First-principles data

[r²SCAN] rock-salt MgO, complex formed by a Na atom occupying a Mg lattice site and an interstitial H atom, charge 0, Cs symmetry, local vibrational mode: the highest of 3, mainly a stretch of O-H (remark: the neighbours' giving way would lower it by roughly 1%): anharmonic fundamental frequency in the independent-mode approximation = 3403 cm⁻¹, anharmonic v = 0 → 2 transition wavenumber = 6576 cm⁻¹, anharmonic fundamental frequency with H replaced by D = 2524 cm⁻¹, anharmonic H/D frequency ratio = 1.348, relative frequency shift due to anharmonicity Δν_anh/ν_harm = -5.9 %
[r²SCAN] molybdenite (MoS2) in P63/mmc, #194, complex formed by a Re atom occupying a Mo lattice site and an interstitial H atom, 2H polytype, at the measured lattice, charge 0, Cs symmetry, local vibrational mode: the highest of 3, mainly a stretch of S-H (remark: the neighbours' giving way would lower it by roughly 1%): anharmonic fundamental frequency in the independent-mode approximation = 2008 cm⁻¹, anharmonic v = 0 → 2 transition wavenumber = 3846 cm⁻¹, anharmonic fundamental frequency with H replaced by D = 1473 cm⁻¹, anharmonic H/D frequency ratio = 1.363, relative frequency shift due to anharmonicity Δν_anh/ν_harm = -7.8 %